Calculated properties

Ti2W2C3 [Imm2, No. 44] by PET-OMat-S (machine-learned potential) => bulk modulus K 269 GPa
HgBe2S2Se [R3m, No. 160] by PET-OMAD-S (machine-learned potential) => bulk modulus K 69 GPa
Mg2LaInSi [I4mm, No. 107] by PET-OMat-S (machine-learned potential) => bulk modulus K 55 GPa
Sr3PBr3 [Pm-3m] by PBEsol => bulk modulus K 34 GPa
BaSiSe3 [C2/m] by PET-MAD-S 1.6 (machine-learned potential) => bulk modulus K 27 GPa
BaIr2BAs [I4mm, No. 107] by PBEsol => bulk modulus K 102 GPa
MgV2Cl6 [C2/m, No. 12] by rVV10 (remark: not the ground state) => bulk modulus K 28 GPa
Na2HfF6 [P-62m] by PBEsol => bulk modulus K 65 GPa
Zr2CrFe3 [R-3m, No. 166] by PBEsol (remark: not the ground state) => bulk modulus K 193 GPa
La3Sn [Pm-3m, No. 221] by PET-OMAD-S (machine-learned potential) => bulk modulus K 47 GPa
KScS2 [P-3m1, No. 164] by HISS => bulk modulus K 54 GPa
ScZrNi2 [Fm-3m, No. 225] by PBEsol => bulk modulus K 136 GPa
SnAsSe [Pnna, No. 52] by rVV10 => bulk modulus K 25 GPa
Ni3InSi2 [P6/mmm] by PBEsol => bulk modulus K 164 GPa
Nb2VIr [Ama2, No. 40] by PET-MAD-S 1.6 (machine-learned potential) => bulk modulus K 192 GPa
half-Heusler HfPtGe by PBEsol => bulk modulus K 164 GPa
calcium selenate [I-4, No. 82] by PBEsol => bulk modulus K 5 GPa
NbCoSi2 [P4/nmm, No. 129] by PET-OMat-S (machine-learned potential) => bulk modulus K 169 GPa
Be2Zn3S2Se3 [R3m, No. 160] by PET-OMAD-S (machine-learned potential) => bulk modulus K 72 GPa
GaB3N4 [P-43m, No. 215] by PBEsol => bulk modulus K 316 GPa
Hg5S3Se2 [R3m] by PET-MAD-S 1.6 (machine-learned potential) => bulk modulus K 50 GPa
Mo2RuCu [Cmmm, No. 65] by PBEsol => bulk modulus K 268 GPa
Ba3SrCa4Sb4 [Amm2, No. 38] by PET-OMat-S (machine-learned potential) => bulk modulus K 29 GPa
Ca2PtN2 [I4/mmm, No. 139] by PBEsol => bulk modulus K 95 GPa
ScTa3Nb4 [P4/mmm] by PET-OMat-S (machine-learned potential) => bulk modulus K 144 GPa
LaRu2B2 [I4/mmm, No. 139] by HSE06 (remark: doubtful: the cell is unstable against strain in DFT) => bulk modulus K 131 GPa
Co8SiGe [P4/m, No. 83] by PBEsol => bulk modulus K 228 GPa
Ti3Pt3Ge2Sn [I-4m2, No. 119] by PET-OMAD-S (machine-learned potential) => bulk modulus K 151 GPa
CdAsP [P3m1, No. 156] by r2SCAN => bulk modulus K 55 GPa
Zn5CdTe5Se [Cm] by PBEsol => bulk modulus K 50 GPa
Ba4SSe3 [P4/mmm] by LDA => bulk modulus K 46 GPa
Ti5Re3 [P4/mmm] by PET-MAD-S 1.6 (machine-learned potential) => bulk modulus K 151 GPa